DFT results

We ran r2SCAN+rVV10 on Cs₂TeSe₄ (Cmcm, No. 63) and found that its formation energy from the elements is -0.78 eV/atom.

When WFe₄Al₂Si (P4/mmm, No. 123) is calculated with r²SCAN, the magnetic moment per atom is 0.00 Bohr magnetons per atom.

When CsTiBr3 (P63/mmc) is calculated with r²SCAN, the calculated density is 4.26 g/cm3, the energy relative to competing phases is -50 meV atom⁻¹ and the E_coh is 3.58 eV/atom.

When PdAu₂Bi₃ (P6₃mc, No. 186) is calculated with r²SCAN, the magnetic moment per atom is 0.00 Bohr magnetons per atom.